According to PBEsol, the (100) surface of GeSiO4 (P-421m) (6.5 Å film) has a surface energy of 1.13 J/m².
According to PBE, the (001) surface of rock-salt TaC (Fm-3m) (9.0 Å film) has a surface energy of 1.59 J/m². Experiment gives TaC (phase not stated) a mean surface energy of 1.29 J/m² (1373 K).
At the PET-MAD-S 1.6+D3(BJ) (machine-learned potential) level, the (1 0 0) surface of ordered ZnS0.6Se0.2Te0.2 (Imm2) (8.0 Å film) shows a surface energy of 0.58 J/m².
According to r²SCAN, the (001) surface of Zr2Ag (I4/mmm) (6.0 Å film) has a surface energy of 2.46 J/m².
At the PBE+D3(BJ) level, the (11-20) surface of Al3P2As (P3m1) (7.8 Å film) (remark: doubtful: it includes the strain energy of another functional's geometry) shows a surface energy of 1.05 J/m².
At the MACE-MPA-0 (machine-learned potential) level, the (0 0 1) surface of CoCu5 (P2/m) (12.4 Å film) shows a surface energy of 1.26 J/m².
According to r2SCAN+rVV10, the (100) surface of Ti5VN6 (C2/m) (18.8 Å film) (remark: doubtful: it includes the strain energy of another functional's geometry) has a surface energy of 1.60 J/m².
At the PBE level, the (1 1 0) surface of TaTiAl8 (P2/m) (5.1 Å film) shows a surface energy of 1.21 J/m².
According to LDA, the (11-20) surface of Ge2SiC (P3m1) (5.3 Å film) (remark: doubtful: it includes the strain energy of another functional's geometry) has a surface energy of 1.03 J/m².
According to r²SCAN, the (1 0 0) surface of chromium niobate (I-4m2) (5.8 Å film) has a surface energy of 1.26 J/m².
According to WC, the (1 0 0) surface of zirconium silicon selenide (P4/nmm) (12.6 Å film) (remark: doubtful: it includes the strain energy of another functional's geometry) has a surface energy of 1.71 J/m².
According to r2SCAN+D3(BJ), the (1 0 0) surface of C54 titanium disilicide (Fddd) (9.5 Å film) has a surface energy of 2.60 J/m².